Computed values

Compound & Space group & Method & Remark & ΔE$_{mix}$ vs. I4/m Sr$_2$HfSnO$_6$ and I4/m Ca$_2$HfSnO$_6$ [meV per atom] \\
\hline
ordered Sr$_{1.5}$Ca$_{0.5}$HfSnO$_6$ & #81 & PBE0 & doubtful: it includes the strain energy of another functional's geometry & 3.887 \\